| Crystal | Space group | Case | Functional | Remark | Electron affinity [eV] | experiment |
|---|---|---|---|---|---|---|
| (111)-oriented antifluorite Li2Se surface | - | 17.2 Å film | PBEsol+D3 | - | 1.13 | - |
| (11-20)-oriented rhombohedral Sn2SeTe surface | R-3m | 4.3 Å film | PBEsol | - | 3.75 | - |
| (11-20)-oriented trigonal In2GaAlN4 surface | P3m1 | 5.1 Å film | r²SCAN+D3(BJ) | - | 4.48 | - |
| (110)-oriented cubic SrH2 surface | Fm-3m | 8.3 Å film | HSE06 | - | 1.38 | - |
| (111)-oriented antifluorite Li2Te surface | - | 7.4 Å film | HSE06@PBE | - | 1.34 | - |
| W3S5Se | - | V_W× center (next to 5 S and 1 Se) in a sheet, 27-atom cell | PBEsol | doubtful | 5.19 | - |
| monoclinic WMoS4 | Pm | sheet, 3 layers | PBE+D3(BJ) | doubtful | 4.26 | - |
| (11-20)-oriented trigonal In3PAs2 surface | P3m1 | 4.3 Å film | HSE06 | - | 3.30 | - |
| W4TeS7 | - | sheet | RPBE | doubtful | 5.42 | - |
| HfZrO4 | Pmmn | (010) surface, 3.6 Å film | PBE0@PBE | - | 1.41 | - |
| (11-20)-oriented trigonal RbTlSnF6 surface | P3m1 | 12.4 Å film | HSE06 | - | 2.42 | - |
| (111)-oriented cubic K2S surface | Fm-3m | 4.3 Å film | PBE | - | 1.28 | - |
| Rb2PtI6 | Fm-3m | (111) surface, 6.4 Å film | LDA | - | 4.81 | - |
| (11-20)-oriented trigonal SnSi3 surface | P3m1 | 6.0 Å film, hydrogen-capped | r2SCAN | - | 2.96 | - |
| (001)-oriented cubic IrSi surface | P2_13 | 4.7 Å film | HSE06 | doubtful: the step to a band edge, which was taken from another method's bands, may not hold here | 4.67 | - |
| Li4AlTaO6 | Amm2 | (010) surface, 10.3 Å film | PBEsol | - | 1.89 | - |
| (100)-oriented orthorhombic GeSiO4 surface | Cmmm | 15.2 Å film | SCAN | - | 4.91 | - |
| Bi3SbSeTe5 | Pm | sheet, 1 layer | r²SCAN+D4 | doubtful | 4.26 | - |
| Pb2SSe | R-3m | (11-20) surface, 4.3 Å film | PBEsol | - | 3.21 | - |
| (101)-oriented tetragonal Mg4SiGe surface | P4/mmm | 10.9 Å film | r2SCAN | - | 2.64 | - |
| (010)-oriented monoclinic NbVO5 surface | Cm | 3.7 Å film | PBEsol | - | 4.61 | - |
| trigonal ZrSSe | P3m1 | sheet, 3 layers | LDA | doubtful | 5.62 | - |
| Mg2SSe | R3m | (11-20) surface, 10.3 Å film | HSE06 | - | 3.03 | - |
| HAlSO | - | sheet | r²SCAN+D3(BJ)-ATM | - | 1.82 | - |
| wurtzite CdS | P63mc | (10-10) surface, 10.7 Å film | HSE06 | - | 4.09 | CdS (P63mc): electron affinity = 4.5 eV |
| (110)-oriented beta-cristobalite SiO2 surface | I-42d | 7.1 Å film | PBEsol | - | 4.47 | SiO2 (amorphous): electron affinity = 0.9 eV (298 K) |
| (11-20)-oriented trigonal Al2GaP2As surface | P3m1 | 3.9 Å film | PBE+D3(BJ) | - | 3.85 | - |
| (0001)-oriented beta-Si3N4 surface | - | 7.2 Å film | PBE+D3 | - | 3.82 | Si3N4 (amorphous): electron affinity = 2 eV |
| Ta2O5 | Cmmm | (010) surface, 13.1 Å film | PW91 | - | 4.74 | Ta2O5 (phase not stated): electron affinity = 3.3 eV |
| (010)-oriented orthorhombic GaAl2PAs2 surface | Imm2 | 12.0 Å film | revPBE+D3(BJ) | doubtful: the cell isn't fully relaxed | 4.09 | - |
| (110)-oriented B1 ZnO surface | - | 6.0 Å film | PBEsol | - | 5.24 | ZnO (P63mc): electron affinity = 4.35 eV (approximate) |
| CaAl2Si2 | - | (11-20) film, about 8 Å thick | PBE | - | 3.48 | - |